Computed values

Calculations on CaAu5Zn (#119) (using the SrAu5Zn cell parameters) with r2SCAN (remark: doubtful) yield a N(E) within ~0.2 eV of E_F of 0.354 states/eV per atom.
With vdW-DF-C09, we obtain for Ca2Ag3Au (#166) a N(E) within ~0.2 eV of E_F of 0.618 states/eV per atom.
With HSE06, we obtain for PdAuAgIn (#119) (-3.6% equibiaxial strain in (100)) a N(E) within ~0.2 eV of E_F of 0.279 states/eV per atom, an average v_F of 12.79 10⁵ m/s, a strain energy E_s of 19.77 meV atom⁻¹ and an average in-plane normal stress (+ tensile, − compressive) of -5.902 GPa.
Calculations on hcp Ag (P63/mmc) (-2% biaxial strain in the (11-20) plane) with LDA yield a N(E) within ~0.2 eV of E_F of 0.265 states/eV per atom, an average v_F of 13.76 10⁵ m/s, a strain energy E_s of 6.614 meV atom⁻¹ and an average in-plane normal stress (+ tensile, − compressive) of -2.874 GPa.
Calculations on Ti3VGa2N2 (#156) with SG4 yield a N(E) within ~0.2 eV of E_F of 0.509 states/eV per atom.
With r2SCAN, we obtain for ScPdCdZn (F-43m) (on the lattice of ScPdAuZn) a N(E) within ~0.2 eV of E_F of 0.525 states/eV per atom, an average v_F of 5.776 10⁵ m/s, a Drude ħω_p (rms average over x, y and z) of 5.376 eV and a directionally averaged resistivity–mean free path product of 10.57 10⁻¹⁶ Ω m².
Calculations on MgAu2Sn (P4/mmm) with LDA yield a N(E) within ~0.2 eV of E_F of 0.311 states/eV per atom.
With r2SCAN, we obtain for SrHfPd2 (#123) a N(E) within ~0.2 eV of E_F of 0.569 states/eV per atom and an average v_F of 4.656 10⁵ m/s.
With r2SCAN+D3(BJ), we obtain for HfZrSnTe6 (#149) a N(E) within ~0.2 eV of E_F of 0.478 states/eV per atom.
With r2SCAN+SOC, we obtain for Sr2Au (#225) (using the Ba2Au cell parameters) a N(E) within ~0.2 eV of E_F of 1.027 states/eV per atom and an average v_F of 3.266 10⁵ m/s.
With PBEsol, we obtain for ditungsten boride (W2B) (#140) (+0.75% equibiaxial strain in (110)) a N(E) within ~0.2 eV of E_F of 0.570 states/eV per atom, a strain energy E_s of 2.592 meV atom⁻¹ and an average in-plane normal stress (+ tensile, − compressive) of 4.558 GPa.
With r2SCAN, we obtain for Zn2NiSi (#194) a N(E) within ~0.2 eV of E_F of 0.277 states/eV per atom.
With PBEsol+SOC, we obtain for SrLaIr2P2 (#164) a N(E) within ~0.2 eV of E_F of 0.751 states/eV per atom.
With vdW-DF2, we obtain for Ti4ZrCu (#123) a N(E) within ~0.2 eV of E_F of 1.199 states/eV per atom.
With rev-vdW-DF2, we obtain for Mg2Sc2Cu3Zn (#115) (using the Mg2Sc2Au3Zn cell parameters) a N(E) within ~0.2 eV of E_F of 0.728 states/eV per atom.
Calculations on ScRhPd2 (P4/mmm) with LDA yield a N(E) within ~0.2 eV of E_F of 0.997 states/eV per atom and an average v_F of 3.426 10⁵ m/s.
Calculations on ordered NiTe0.25S0.75 (#6) (uniaxial strain ε = +1.5% along [100]) with optB88-vdW yield a N(E) within ~0.2 eV of E_F of 0.742 states/eV per atom.
With rev-vdW-DF2, we obtain for MgTaSb (#129) (using the MgHfSb cell parameters) a N(E) within ~0.2 eV of E_F of 0.816 states/eV per atom.
Calculations on Y2ScZn3 (P4/mmm) with BEEF-vdW yield a N(E) within ~0.2 eV of E_F of 1.133 states/eV per atom.
Calculations on ordered TiTa0.5Nb1.5 (#65) (using the Ti2TaMo3 cell parameters) with PBEsol yield a N(E) within ~0.2 eV of E_F of 1.594 states/eV per atom.
Calculations on Rh3NiGa2 (#10) (using the Rh3PtGa2 cell parameters) with r2SCAN yield a N(E) within ~0.2 eV of E_F of 0.680 states/eV per atom, a spin polarization near the Fermi level of -23.21 % and a largest atomic spin magnetic moment of 0.880 μ_B.
Calculations on MoGe2C3 (#156) (using the MoSi2C3 cell parameters) with MS2 yield a N(E) within ~0.2 eV of E_F of 0.185 states/eV per atom.
With PBEsol, we obtain for VPt2Al (#225) a N(E) within ~0.2 eV of E_F of 1.177 states/eV per atom, an average v_F of 2.650 10⁵ m/s, a spin polarization near the Fermi level of 46.46 % and a largest atomic spin magnetic moment of 1.442 μ_B.
With HSE06, we obtain for CsCl-type RuSi (Pm-3m) (+1.12% shear strain between [110] and [001]) a N(E) within ~0.2 eV of E_F of 0.127 states/eV per atom, a strain energy E_s of 0.418 meV atom⁻¹ and a shear stress of 0.992 GPa.